First-principles data

Calculations on a (010) slab of baddeleyite (ZrO2) (10.5 Å film) with rigid-ion Morse (force field) yield a surface energy per unit area of 3.87 J/m². When ZrO2 (monoclinic, P21/c) is measured, the mean surface energy is 3.4 J/m² (surface enthalpy, anhydrous surface, averaged over facets, calorimetry on nanoparticles).
With r2SCAN+rVV10, we obtain for Cd3 Mg1 O4 [Cmc21] (remark: doubtful: it includes the strain energy of another functional's geometry) a formation energy of -1.63 eV per atom.
With DFT (r2SCAN), we obtain for Ge3Sb2Se3Te3 [Cm] a lattice constant a of 13.11 Å, a lattice parameter b of 5.940 Å, a lattice parameter c of 8.841 Å, a ρ_calc of 5.600 g cm⁻³, an average nearest-neighbor distance of 2.677 Å and a lattice angle β of the conventional cell of 111.4 deg.
With DFT (LDA), we obtain for Ge5C3 [P-43m] a Voigt–Reuss–Hill shear modulus of 98.87 GPa, a Young's modulus (Voigt–Reuss–Hill average) of 241.8 GPa, a highest Gamma-point phonon wavenumber of the calculated cell of 619.6 cm^-1, a ΔE_mix vs. Fd-3m C and Fd-3m Ge of 611.0 meV atom⁻¹, a VRH Poisson's ratio of 0.223 and a Vickers hardness HV from an empirical formula of 14.93 GPa.